Simulation summary

Calculations on the Ge<sub>Si</sub> defect (9-fold site) in BaMg<sub>4</sub>Si<sub>3</sub> (P4/mmm, no. 123) (16.7% Ge-doped) with r2SCAN meta-GGA yield a DOS within ~0.4 eV of E<sub>F</sub> of 0.126 states/eV per atom.
With DFT-LDA, we obtain for the Al<sub>Fe</sub> defect in FeCo<sub>2</sub>Ni (P4/mmm, no. 123) (25% Al-doped) a DOS within ~0.4 eV of E<sub>F</sub> of 1.186 states/eV per atom, a near-E<sub>F</sub> spin polarization of -26.58 %, a total magnetization of the cell of 19.82 Bohr magnetons and a maximum local spin moment of 2.381 Bohr magnetons.
Calculations on the Zn<sub>i</sub><sup>×</sup> defect in Zn<sub>2</sub>Al<sub>5</sub> (C2/m, no. 12) (supercell of 35 atoms) with DFT-LDA yield a DOS within ~0.4 eV of E<sub>F</sub> of 0.361 states/eV per atom.
Calculations on N substituting for S (site 4 of 4) in NbMo3S8 (Imm2) (12.5% N) with r2SCAN meta-GGA (remark: doubtful: the average over energy may be far from the value at the Fermi level itself, and can even change the other way) yield a DOS within ~0.4 eV of E<sub>F</sub> of 0.208 states/eV per atom.
With r2SCAN meta-GGA, we obtain for the In<sub>Si</sub> defect (site 2 of 4) in Zr<sub>3</sub>TiSi<sub>4</sub> (Pm, no. 6) (site fraction 1/16) a DOS within ~0.4 eV of E<sub>F</sub> of 0.342 states/eV per atom.
With DFT-LDA, we obtain for TiGeSi (F222, no. 22) a DOS within ~0.4 eV of E<sub>F</sub> of 0.375 states/eV per atom.
With PBE+D3(BJ), we obtain for MoVS<sub>3</sub>Se (P3m1, no. 156) a DOS within ~0.4 eV of E<sub>F</sub> of 0.267 states/eV per atom, a near-E<sub>F</sub> spin polarization of -16.09 % and a maximum local spin moment of 0.731 Bohr magnetons.
With rev-vdW-DF2, we obtain for As substituting for Ge in diamond-cubic Ge (Fd-3m) (12.5% As) a DOS within ~0.4 eV of E<sub>F</sub> of 0.294 states/eV per atom.
Calculations on the Vac<sub>C</sub><sup>×</sup> defect in Si<sub>4</sub>GeC<sub>3</sub> (P-43m, no. 215) (supercell of 32 atoms) with DFT (PBE) yield a DOS within ~0.4 eV of E<sub>F</sub> of 0.046 states/eV per atom.
Calculations on the Br<sub>Se</sub> defect (site 1 of 2) in alpha-AuSe (C2/m, no. 12) (site fraction 1/12) with r2SCAN meta-GGA yield a DOS within ~0.4 eV of E<sub>F</sub> of 0.176 states/eV per atom.
With vdW-DF-cx, we obtain for Al3B3N3SbP2 (P-62m) (remark: doubtful) a DOS within ~0.4 eV of E<sub>F</sub> of 0.056 states/eV per atom.
Calculations on P substituting for C (site 1 of 2) in Si5C2Ge3 (Cm) (1 in 6) with DFT (PBEsol) yield a DOS within ~0.4 eV of E<sub>F</sub> of 0.186 states/eV per atom.
Calculations on P substituting for Se (site 5 of 8) in HfZrTi2Se8 (P3m1) (12.5% P) with DFT-LDA yield a DOS within ~0.4 eV of E<sub>F</sub> of 0.322 states/eV per atom.
Calculations on the B<sub>i</sub><sup>×</sup> defect in Cu<sub>3</sub>Al<sub>4</sub> (C2/m, no. 12) (supercell of 35 atoms) with r2SCAN meta-GGA yield a DOS within ~0.4 eV of E<sub>F</sub> of 0.302 states/eV per atom.
With DFT (PBE), we obtain for Hf4ZrCN4 (Cm) a DOS within ~0.4 eV of E<sub>F</sub> of 0.259 states/eV per atom.
With DFT (PBE), we obtain for the Vac<sub>Ni</sub><sup>×</sup> defect in Fe<sub>3</sub>Ni<sub>2</sub> (C2/m, no. 12) (supercell of 30 atoms) a DOS within ~0.4 eV of E<sub>F</sub> of 0.950 states/eV per atom, a near-E<sub>F</sub> spin polarization of -40.77 %, a total magnetization of the cell of 53.69 Bohr magnetons and a maximum local spin moment of 2.681 Bohr magnetons.